Calculated properties

Compound & Space group & System & Functional & Result \\
\hline
KGeH3 & Pm & Sb substituting for Ge, 1 in 6 & DFT (r2SCAN) & theoretical widest band gap in the vicinity of the Fermi level 1.801 eV; theoretical ε(lowest unoccupied) − ε(highest occupied) 0.549 eV \\
tetragonal AgAl$_{2}$Te$_{4}$ & P$\bar{4}$2m, tetragonal & - & WC & average DOS within approximately ±0.4 eV of the Fermi level 0.417 states/eV per atom \\
hexagonal LaRhGe & P6$_{3}$/mmc, hexagonal & (11$\bar{2}$0) face, 8.5 Å film & DFT (r2SCAN) & specific surface energy 1.2 J/m² \\
ZrGa2-type TiAl$_{2}$ & - & Ru incorporated on the Al sublattice (Ru$_{Al}$) (site 1 of 3), 12.5% Ru & DFT-LDA & average DOS within approximately ±0.4 eV of the Fermi level 0.726 states/eV per atom \\